PBEsol run on Co2Hf3Si4 (space group C2/m, monoclinic) finished: E_form = -0.83 eV per atom
r2SCAN run on SrNS4 (space group P-1) (remark: doubtful: it includes the strain energy of another functional's geometry) finished: E_form = -0.50 eV per atom
PBEsol run on ordered Hf0.25Zr0.5Ti0.25S2 (space group C222, orthorhombic) finished: E_form = -1.39 eV per atom
PET-OMat-S (machine-learned potential) run on Mg2Pt9Ru (space group P4/mmm, tetragonal) finished: E_form = -0.38 eV per atom